Computed values

Crystal, Case, Method, Remark, Result
vacuum-separated HfO2 (001) slab containing 6 cation layers and constructed from the monoclinic structure (space group P21/c), "2×1 cell, bare, doped with 2 La for Hf and 1 O vacancy per 53 Å² cell, dopants in the second cation layer", one-shot HSE06 on r2SCAN+rVV10 orbitals and geometries, not checked against measurements, "solution energy E_sol of La from hexagonal La2O3, with release of monoclinic HfO2 0.565 eV per La"
"freestanding (001)-oriented Hf0.5Zr0.5O2 thin film 6 cation layers thick, cut from the ferroelectric orthorhombic Pca2_1 phase", "polar axis c, Hf and Zr in alternate planes, 1×2 cell, with 2 × (OH⁻ added on the positive face and H⁺ added on the negative face), doped with 2 La for Hf and 1 O vacancy per 53 Å² cell, dopants in the middle layers", PBEsol on r2SCAN+rVV10 geometries, not checked against measurements; the doped film is only metastable, "solution energy E_sol of La from hexagonal La2O3, with release of monoclinic HfO2 0.291 eV per La"
a free-standing (101) film of 6 cation layers cut from tetragonal (P42/nmc) ZrO2, "indexed on a 3.6 × 3.6 × 5.2 Å cell, bare, doped with 2 La for Zr and 1 O vacancy per 45 Å² cell, dopants in the middle layers", LDA on r2SCAN+rVV10 geometries, not checked against measurements; the doped film is only metastable, "solution energy E_sol of La from hexagonal La2O3, with release of monoclinic ZrO2 -0.051 eV per La; magnitude of the doping-induced change in the vacuum-level step 0.45 eV"